[r2SCAN] Sr2MoO5 (space group P1): maximum TSM electromechanical coupling k² = 1.6 %, highest e_31,f under substrate clamping = 0.20 C/m², largest energy harvesting figure of merit e_31,f²/ε = 0.48 GPa
[r2SCAN] RbSr(CO3)F (space group P-6m2) (remark: signs depend on the cell's orientation): piezoelectric modulus d22 = -1.0 pC/N